Simulation summary

With HSE06, we obtain for tetragonal ordered Mg0.5Hg0.25Cd0.25S [I-42m] a calculated least direct gap of 2.59 eV, a density of 4.21 g/cm³ and an energy above competing phases of 14 meV/atom.
Calculations on rock-salt nickel oxide (temperature: 300, mass of: O, mass: 4.0) with Boltzmann equation in r2SCAN+U, with O's mass set to 4 yield a mean width of the phonons, as a share of their frequency, at 300 K by the Boltzmann equation in r2SCAN+U, with one element's mass changed of 1.20 %, a share of the lattice thermal conductivity that is tunnelling between modes at 300 K by the Boltzmann equation in r2SCAN+U, with one element's mass changed of 0.17 %, a share of the heat-carrying phonons' scattering that is by four-phonon collisions at 300 K by the Boltzmann equation in r2SCAN+U, with one element's mass changed of 8.9 % and a free path beyond which half of the heat is carried at 300 K by the Boltzmann equation in r2SCAN+U, with one element's mass changed of 173.2 nm.
Calculations on TlPb2 [P-3m1] with r2SCAN yield a shear modulus of 9 GPa and a Young's modulus of 25 GPa.
Calculations on hexagonal ordered W0.5Mo0.5O3 [P6/mmm] (temperature: 600) with PET-MAD, anharmonic (SCPH), on a structure that the potential relaxed and DFT didn't yield a lowest static frequency in the superlattice at 600 K by SCPH in a learned potential of -98 cm⁻¹, a static frequency of the softest mode that doubles the cell at 600 K by SCPH in a learned potential of -98 cm⁻¹, a static frequency of the lowest optical mode at Γ at 600 K by SCPH in a learned potential of -97 cm⁻¹, a static frequency of the lowest optical mode at Γ, if it's polar, at 600 K by SCPH in a learned potential of -97 cm⁻¹, an anharmonicity σ, with zero-point motion, at 600 K by SCPH in a learned potential of 0.94 and a volume at 600 K by SCPH in a learned potential of 15.01 Å³ per atom.
Calculations on orthorhombic BeB4 (beryllium tetraboride) [Immm] (spin polarization neglected) with r2SCAN yield a formation energy of 0.26 eV per atom. Measurements on BeB4 (phase not stated) find a formation enthalpy of -20.8 kcal/mol (298 K).
Calculations on tetragonal Bi2Sr4Te [I-42d] with r2SCAN+rVV10 yield a volume of 36.3 Å³ per atom.
Calculations on Sc4N3 [Pm-3m] with r2SCAN yield a calculated band gap of 0.00 eV.
Calculations on uvarovite (Ca3Cr2O12Si3) with r2SCAN yield an energy given off in reacting with ice of 0.00 eV per molecule and a mass that the first step takes up from ice of 0.00 %.
Calculations on monoclinic Au5Gd3O12 [C2/c] with r2SCAN (remark: the magnetic order is undecided) yield a largest atomic moment of 6.86 μB, a magnetisation of 0.00 T and a lead of parallel spins over the best other order of -1 meV per magnetic atom.
Calculations on SiB4O8 [C2] (temperature: 300) with Boltzmann equation in the hybrid HSE06 yield a mean lattice thermal conductivity at 300 K by the Boltzmann equation in HSE06 of 62.05 W/(m K), a lattice thermal conductivity in its worst direction at 300 K by the Boltzmann equation in HSE06 of 48.74 W/(m K), a ratio of the best direction's lattice thermal conductivity to the worst's at 300 K by the Boltzmann equation in HSE06 of 1.67, a mean width of the phonons, as a share of their frequency, at 300 K by the Boltzmann equation in HSE06 of 0.40 % and a share of the lattice thermal conductivity that is tunnelling between modes at 300 K by the Boltzmann equation in HSE06 of 0.28 %.
With r2SCAN, we obtain for Bi2MgSnS5 [P3m1] a volume of 24.7 Å³ per atom.
Calculations on InI3 [Fddd] with r2SCAN yield a magnetic moment of 0.00 μB per atom.
Calculations on SiTe [Cmc21] with r2SCAN+D4 yield a density of 4.46 g/cm³ and an energy above competing phases of 63 meV/atom.
Calculations on Ac3BiFe4O12 [R3] with r2SCAN+U, at 0 K, by one route yield a spontaneous polarisation of 28.6 μC/cm².
Calculations on orthorhombic CuO4TiZn [Imma] with r2SCAN+U yield a shear modulus of 63 GPa and a Young's modulus of 169 GPa.
Calculations on Ag2CdBi [Pmm2] with r2SCAN+rVV10 yield a plasma frequency along a of 6.57 eV, a plasma frequency along b of 6.00 eV, a plasma frequency along c of 5.52 eV and a highest plasma frequency of any direction of 6.57 eV.
With HSE06, we obtain for cubic Cs2KSb [F-43m] a calculated band gap of 1.58 eV.
Calculations on trigonal Be2C2Sc [P-3m1] (at: M) with r2SCAN, harmonic yield a lowest optical phonon at Γ (negative if imaginary) by r2SCAN of 304 cm⁻¹, a highest phonon at Γ without the LO shift by r2SCAN of 699 cm⁻¹, a lowest phonon among the waves that double the cell (negative if imaginary) by r2SCAN of 181 cm⁻¹, a most imaginary phonon (negative, or 0 if there is none) by r2SCAN of 0 cm⁻¹, a top of the phonon spectrum by r2SCAN of 707 cm⁻¹ and a mean phonon frequency by r2SCAN of 482 cm⁻¹.
Calculations on cubic AsPdSb [P213] with r2SCAN+rVV10 yield a density of 8.23 g/cm³, a cohesive energy of 3.78 eV/atom and a states at Fermi level of 0.24 per eV per atom.
With r2SCAN+D4, we obtain for triclinic F6GeO18S8Se2 [P-1] a bulk modulus of 11 GPa.
Calculations on tetragonal AgAlMg2S4 [I-42m] with G0W0@r2SCAN yield a calculated least direct gap by G0W0, before the exciton of 4.33 eV.
With r2SCAN+U, we obtain for Cu2NiTiO4 [C2/c] a largest atomic moment of 1.67 μB, a magnetisation of 0.00 T and a lead of parallel spins over the best other order of -2 meV per magnetic atom.
With r2SCAN+rVV10, we obtain for orthorhombic Be3S5Si [C2221] a shear modulus of 56 GPa and a Young's modulus of 136 GPa.
With r2SCAN, we obtain for fluorite cadmium fluoride [Fm-3m] a bulk modulus of 113 GPa. In experiments on it, the bulk modulus is 100.53 GPa (fluorite, 295 K, isothermal, ultrasonic pulse).
Calculations on trigonal CsO6SbTi2 [P-3] with r2SCAN yield a volume of 17.8 Å³ per atom.
Calculations on orthorhombic BrCl2RbZn [Pnma] (gap: G0W0) with the Bethe-Salpeter equation (on r2SCAN's bands) yield a binding energy of the lowest singlet exciton by the Bethe-Salpeter equation of 0.853 eV, a height of the first bright exciton above the lowest singlet of 0.000 meV, a separation of the lowest singlet from the first that isn't dark of 0.000 meV, a total oscillator strength of the first bright exciton of 0.68 per nm³, a best-polarised oscillator strength of the first bright exciton of 2.0 per nm³ and a height of the lowest singlet exciton above the lowest triplet of 241.0 meV.
Calculations on the (111) face of tetragonal Ni2B (dinickel boride) [I4/mcm] (spin polarization neglected) with r2SCAN yield a surface energy of 2.59 J/m².
Calculations on monoclinic Li2MgNb2O8Ta2 [P2/m] with r2SCAN yield an electronic permittivity by r2SCAN of 7.80.
Calculations on hexagonal CNZr2 [P63/mmc] with r2SCAN yield a shear modulus of 126 GPa and a Young's modulus of 320 GPa.
Calculations on YBi6Sb4As3 [R3] with r2SCAN+rVV10 yield a shear modulus of 25 GPa and a Young's modulus of 63 GPa.
Calculations on K2MgGeO4 [Pca21] (temperature: 300) with Boltzmann equation in PET-MAD, on a structure that the potential relaxed and DFT didn't yield a mean width of the phonons, as a share of their frequency, at 300 K by the Boltzmann equation in a learned potential of 9.60 %.
With r2SCAN, we obtain for ZnGa2GeN4 [I-4] a formation energy of -0.46 eV per atom.